Simulation summary

YZn2 [Imma] was studied in GGA-PBEsol, where its magnetic moment per atom equals 0.00 μ_B/atom.

Within r2SCAN+rVV10, CuGa2Te3I [Cm] is found to have a magnetic moment per atom of 0.00 μ_B/atom.

RbCa(CO3)F [P-6m2] was studied in r²SCAN, where its magnetic moment per atom equals 0.00 μ_B/atom.

Within r²SCAN, NbRhSb [P63mc] is found to have a magnetic moment per atom of 0.00 μ_B/atom.

BaMg3In2 [P6/mmm] was studied in r²SCAN, where its magnetic moment per atom equals 0.00 μ_B/atom.

PbPd(CO3)2 [P-1] was studied in B3LYP, where its magnetic moment per atom equals 0.00 μ_B/atom.

Within r²SCAN, K2SnO2 [P212121] is found to have a magnetic moment per atom of 0.00 μ_B/atom.

Within r²SCAN, TiNb2O3 [P4/mmm] is found to have a magnetic moment per atom of 0.00 μ_B/atom.

KLaTe2 [I41/amd] was studied in r2SCAN+rVV10, where its magnetic moment per atom equals 0.00 μ_B/atom.

Within r²SCAN, Cs3CuAu2As2 [C2/m] is found to have a magnetic moment per atom of 0.00 μ_B/atom.

Within r²SCAN, Rh2Pd4H [P-3m1] (remark: the magnetic order is undecided) is found to have a magnetic moment per atom of 0.48 μ_B/atom.

LaPtP [P63/mmc] was studied in r²SCAN, where its magnetic moment per atom equals 0.00 μ_B/atom.

Within r2SCAN+rVV10, (BrCl)2(BrF3) [P1] is found to have a magnetic moment per atom of 0.00 μ_B/atom.

Within r²SCAN, Y2Pb5Sn [P4/mmm] is found to have a magnetic moment per atom of 0.00 μ_B/atom.

KGeBrCl2 [Pna21] was studied in r²SCAN, where its magnetic moment per atom equals 0.00 μ_B/atom.

Within r²SCAN, Ti2CuSb3 [P-4m2] (remark: the magnetic order is undecided) is found to have a magnetic moment per atom of 0.08 μ_B/atom.

Sn(SCN)2 [P-1] was studied in r2SCAN+rVV10, where its magnetic moment per atom equals 0.00 μ_B/atom.

LaNiP [P63/mmc] was studied in r²SCAN, where its magnetic moment per atom equals 0.00 μ_B/atom.

KTlO [F-43m] was studied in r2SCAN+rVV10, where its magnetic moment per atom equals 0.00 μ_B/atom.

Within r2SCAN+rVV10, LiTl2YF6 [Fm-3m] is found to have a magnetic moment per atom of 0.00 μ_B/atom.

Within r2SCAN+D4, γ-CuI [F-43m] is found to have a magnetic moment per atom of 0.00 μ_B/atom.

CsRbCl2 [Pmma] was studied in r2SCAN+rVV10, where its magnetic moment per atom equals 0.00 μ_B/atom.

ScVNi2P2 [P21/m] was studied in r²SCAN (remark: the magnetic order is undecided), where its magnetic moment per atom equals 0.33 μ_B/atom.

Within rev-vdW-DF2, Sr2YH7 [P3m1] is found to have a magnetic moment per atom of 0.00 μ_B/atom.

Li3GaAl2O6 [P43212] was studied in r²SCAN, where its magnetic moment per atom equals 0.00 μ_B/atom.

Within r2SCAN+rVV10, Nd2ThN3 [Immm] (remark: 4f moments left out) is found to have a magnetic moment per atom of 0.00 μ_B/atom.

Within r²SCAN, KPtTl [F-43m] is found to have a magnetic moment per atom of 0.00 μ_B/atom.

Within r²SCAN, Y2SnSi2 [P4/mbm] is found to have a magnetic moment per atom of 0.00 μ_B/atom.

Within r2SCAN+rVV10, PbY2Te4 [P2/m] is found to have a magnetic moment per atom of 0.00 μ_B/atom.

Sn3IrBO3 [R3] was studied in r2SCAN+rVV10, where its magnetic moment per atom equals 0.00 μ_B/atom.

Within r2SCAN+rVV10, Ba2PoO4 [I4/mmm] is found to have a magnetic moment per atom of 0.00 μ_B/atom.

Within r2SCAN+rVV10, BaAlSn [P-6m2] is found to have a magnetic moment per atom of 0.00 μ_B/atom.